DFT results

Task: estimate the MACE-MPA-0 (machine-learned potential) result for NaScPBr in R3m.
Answer: Voigt–Reuss–Hill shear modulus 20.20 GPa, isotropic Young's modulus in the Voigt–Reuss–Hill (VRH) scheme 51.07 GPa, elastic stiffness constant C11 77.53 GPa, elastic stiffness constant C12 23.63 GPa, elastic stiffness constant C13 17.12 GPa and elastic stiffness constant C33 58.65 GPa

Task: estimate the PET-OMat-S (machine-learned potential) result for TiCoAl₂ in P4/mmm.
Answer: Voigt–Reuss–Hill shear modulus 63.62 GPa, isotropic Young's modulus in the Voigt–Reuss–Hill (VRH) scheme 163.9 GPa, elastic stiffness constant C11 166.3 GPa, elastic stiffness constant C12 116.0 GPa, elastic stiffness constant C13 97.62 GPa and elastic stiffness constant C33 206.4 GPa

Task: estimate the PET-OMat-S (machine-learned potential) result for Pt₂Pd₄Ge₂Si in Pm.
Answer: Voigt–Reuss–Hill shear modulus 41.06 GPa and isotropic Young's modulus in the Voigt–Reuss–Hill (VRH) scheme 113.7 GPa

Task: estimate the PBEsol+D3(BJ) result for Cs4SeS4 in P-43m.
Answer: Voigt–Reuss–Hill shear modulus 8.42 GPa, isotropic Young's modulus in the Voigt–Reuss–Hill (VRH) scheme 22.19 GPa, elastic stiffness constant C11 37.15 GPa, elastic stiffness constant C12 11.85 GPa and elastic stiffness constant C44 6.38 GPa

Q: What does PET-OMat-S (machine-learned potential) give for Ta₂VSi₆ in C222?
A: The Voigt–Reuss–Hill shear modulus is 128.6 GPa and the isotropic Young's modulus in the Voigt–Reuss–Hill (VRH) scheme is 311.4 GPa.

Task: estimate the PET-MAD-S 1.6 (machine-learned potential) result for Ag₂I₃ in R3̄c.
Answer: Voigt–Reuss–Hill shear modulus 3.03 GPa, isotropic Young's modulus in the Voigt–Reuss–Hill (VRH) scheme 8.79 GPa, elastic stiffness constant C11 37.13 GPa, elastic stiffness constant C12 29.72 GPa, elastic stiffness constant C13 26.11 GPa and elastic stiffness constant C33 40.78 GPa

Task: estimate the GFN1-xTB (tight binding) result for Ga₂Al₄NP₅ in P3m1.
Answer: Voigt–Reuss–Hill shear modulus 34.78 GPa, isotropic Young's modulus in the Voigt–Reuss–Hill (VRH) scheme 89.79 GPa, elastic stiffness constant C11 122.4 GPa, elastic stiffness constant C12 54.55 GPa, elastic stiffness constant C13 37.78 GPa and elastic stiffness constant C33 139.2 GPa

Task: estimate the SevenNet-0 (machine-learned potential) result for TiMnCo in Imma.
Answer: Voigt–Reuss–Hill shear modulus 46.36 GPa and isotropic Young's modulus in the Voigt–Reuss–Hill (VRH) scheme 126.5 GPa

Q: What does PET-OMAD-S (machine-learned potential) give for TiWCu6 in Pmm2?
A: The Voigt–Reuss–Hill shear modulus is 67.06 GPa, the isotropic Young's modulus in the Voigt–Reuss–Hill (VRH) scheme is 177.6 GPa, the ν_VRH is 0.324, the aggregate compressional wave velocity V_P is 5.018 km s⁻¹, the polycrystalline shear wave velocity is 2.559 km s⁻¹ and the Debye temperature (elastic) is 368.6 K.

Task: estimate the PBEsol result for B₄AlNSb₄ in R3m.
Answer: Voigt–Reuss–Hill shear modulus 70.68 GPa, isotropic Young's modulus in the Voigt–Reuss–Hill (VRH) scheme 173.8 GPa, elastic stiffness constant C11 216.2 GPa, elastic stiffness constant C12 60.80 GPa, elastic stiffness constant C13 40.40 GPa and elastic stiffness constant C33 246.7 GPa

Q: What does PBE give for LiScCoH₅ in P4/nmm?
A: The Voigt–Reuss–Hill shear modulus is 37.21 GPa, the isotropic Young's modulus in the Voigt–Reuss–Hill (VRH) scheme is 89.30 GPa, the elastic stiffness constant C11 is 109.1 GPa, the elastic stiffness constant C12 is 40.66 GPa and the elastic stiffness constant C13 is 17.98 GPa.

Q: What does PET-OMat-S (machine-learned potential) give for CoNi₂B₃ in C2/m?
A: The Voigt–Reuss–Hill shear modulus is 116.0 GPa, the isotropic Young's modulus in the Voigt–Reuss–Hill (VRH) scheme is 304.3 GPa, the energy relative to the ordered Amm2 structure is -1.354 meV per atom, the ν_VRH is 0.311, the aggregate compressional wave velocity V_P is 7.635 km s⁻¹ and the polycrystalline shear wave velocity is 3.995 km s⁻¹.

Q: What does PET-OMat-S (machine-learned potential) give for Mg8SSe4Te3 in P3m1?
A: The Voigt–Reuss–Hill shear modulus is 13.43 GPa, the isotropic Young's modulus in the Voigt–Reuss–Hill (VRH) scheme is 36.25 GPa, the elastic stiffness constant C11 is 59.90 GPa, the elastic stiffness constant C12 is 33.01 GPa, the elastic stiffness constant C13 is 28.20 GPa and the elastic stiffness constant C33 is 61.76 GPa.

Q: What does SevenNet-0 (machine-learned potential) give for In₂GaSb₂As in P3m1?
A: The Voigt–Reuss–Hill shear modulus is 13.22 GPa, the isotropic Young's modulus in the Voigt–Reuss–Hill (VRH) scheme is 35.60 GPa, the elastic stiffness constant C11 is 55.73 GPa, the elastic stiffness constant C12 is 29.67 GPa, the elastic stiffness constant C13 is 29.26 GPa and the elastic stiffness constant C33 is 61.42 GPa.

Q: What does PBEsol give for hexagonal ZnSe (remark: doubtful)?
A: The Voigt–Reuss–Hill shear modulus is 27.97 GPa, the isotropic Young's modulus in the Voigt–Reuss–Hill (VRH) scheme is 73.88 GPa, the elastic stiffness constant C11 is 107.9 GPa, the elastic stiffness constant C12 is 53.16 GPa, the elastic stiffness constant C13 is 41.88 GPa and the elastic stiffness constant C33 is 128.5 GPa.
Experiment gives ZnSe (F-43m) a shear modulus of 29.1 GPa and a Young's modulus of 70.3 GPa.

Task: estimate the MACE-MPA-0 (machine-learned potential) result for SnHfSi₂O₈ in Pm.
Answer: Voigt–Reuss–Hill shear modulus 122.2 GPa, isotropic Young's modulus in the Voigt–Reuss–Hill (VRH) scheme 309.8 GPa, ν_VRH 0.268, aggregate compressional wave velocity V_P 7.694 km s⁻¹, polycrystalline shear wave velocity 4.330 km s⁻¹ and Debye temperature (elastic) 660.8 K

Q: What does GFN1-xTB (tight binding) give for Al₂PAs in R3m?
A: The Voigt–Reuss–Hill shear modulus is 33.56 GPa, the isotropic Young's modulus in the Voigt–Reuss–Hill (VRH) scheme is 86.57 GPa, the elastic stiffness constant C11 is 122.2 GPa, the elastic stiffness constant C12 is 47.35 GPa, the elastic stiffness constant C13 is 37.91 GPa and the elastic stiffness constant C33 is 127.4 GPa.

Task: estimate the MACE-MPA-0 (machine-learned potential) result for Y₂InSn₅ in I4/mmm.
Answer: Voigt–Reuss–Hill shear modulus 19.82 GPa, isotropic Young's modulus in the Voigt–Reuss–Hill (VRH) scheme 53.26 GPa, elastic stiffness constant C11 91.89 GPa, elastic stiffness constant C12 30.32 GPa, elastic stiffness constant C13 48.30 GPa and elastic stiffness constant C33 74.25 GPa

Task: estimate the MACE-MPA-0 (machine-learned potential) result for CuZnO₂ in P3m1.
Answer: Voigt–Reuss–Hill shear modulus 24.02 GPa, isotropic Young's modulus in the Voigt–Reuss–Hill (VRH) scheme 67.78 GPa, elastic stiffness constant C11 167.0 GPa, elastic stiffness constant C12 123.6 GPa, elastic stiffness constant C13 96.82 GPa and elastic stiffness constant C33 172.1 GPa

Task: estimate the MACE-MPA-0 (machine-learned potential) result for Al₆C₃O₂ in R3̄m.
Answer: Voigt–Reuss–Hill shear modulus 55.29 GPa, isotropic Young's modulus in the Voigt–Reuss–Hill (VRH) scheme 148.9 GPa, elastic stiffness constant C11 236.2 GPa, elastic stiffness constant C12 127.5 GPa, elastic stiffness constant C13 115.6 GPa and elastic stiffness constant C33 261.8 GPa

Task: estimate the LDA result for InGaAlAs₃ in P3m1.
Answer: Voigt–Reuss–Hill shear modulus 36.74 GPa, isotropic Young's modulus in the Voigt–Reuss–Hill (VRH) scheme 93.34 GPa, elastic stiffness constant C11 122.8 GPa, elastic stiffness constant C12 43.39 GPa, elastic stiffness constant C13 35.78 GPa and elastic stiffness constant C33 134.4 GPa

Task: estimate the PET-OMAD-S (machine-learned potential) result for Ir₂GaBi in P6̄m2.
Answer: Voigt–Reuss–Hill shear modulus 42.58 GPa, isotropic Young's modulus in the Voigt–Reuss–Hill (VRH) scheme 116.5 GPa, elastic stiffness constant C11 166.8 GPa, elastic stiffness constant C12 132.3 GPa, elastic stiffness constant C13 117.2 GPa and elastic stiffness constant C33 288.7 GPa

Q: What does EAM (force field) give for Ti2CoCu in P4/mmm?
A: The Voigt–Reuss–Hill shear modulus is 32.28 GPa, the isotropic Young's modulus in the Voigt–Reuss–Hill (VRH) scheme is 88.91 GPa, the elastic stiffness constant C11 is 131.2 GPa, the elastic stiffness constant C12 is 113.8 GPa, the elastic stiffness constant C13 is 118.5 GPa and the elastic stiffness constant C33 is 124.0 GPa.

Q: What does PET-OMat-S (machine-learned potential) give for RhCo₄Ni in P3m1?
A: The Voigt–Reuss–Hill shear modulus is 103.1 GPa, the isotropic Young's modulus in the Voigt–Reuss–Hill (VRH) scheme is 259.9 GPa, the elastic stiffness constant C11 is 352.2 GPa, the elastic stiffness constant C12 is 112.8 GPa, the elastic stiffness constant C13 is 83.03 GPa and the elastic stiffness constant C33 is 366.8 GPa.